DFT results

* SrCa3Mg8 (space group P3m1), Y substituting for Ca (next to 1 Ca, 12 Mg and 3 Sr), 1 in 9: vdW-DF electronic density of states near the Fermi level (within about 0.4 eV) 0.721 states/eV per atom
* anti-Th3P4-type La4Sb3, neutral antimony vacancy, calculated in a cell of 28 atoms: PBE+D4 electronic density of states near the Fermi level (within about 0.4 eV) 0.977 states/eV per atom
* tetragonal W2TaMoGe2Si6 (space group I4mm, No. 107): DFT-LDA electronic density of states near the Fermi level (within about 0.4 eV) 0.253 states/eV per atom
* rock-salt TaC (space group Fm-3m): optB88-vdW (remark: doubtful) electronic density of states near the Fermi level (within about 0.4 eV) 0.312 states/eV per atom
* monoclinic GeSi4C (space group Cm, No. 8), substitutional nitrogen on the carbon site, substitution level 1/6: DFT (PBE) electronic density of states near the Fermi level (within about 0.4 eV) 0.103 states/eV per atom
* orthorhombic Hf2ZrAl (space group Pmm2, No. 25): DFT-LDA electronic density of states near the Fermi level (within about 0.4 eV) 0.909 states/eV per atom
* rhombohedral Ir6Pt (space group R-3m, No. 166): DFT (PBE) electronic density of states near the Fermi level (within about 0.4 eV) 1.088 states/eV per atom
* B2 PtAl, neutral aluminum on the platinum site, calculated in a cell of 32 atoms: DFT (PBEsol) electronic density of states near the Fermi level (within about 0.4 eV) 0.312 states/eV per atom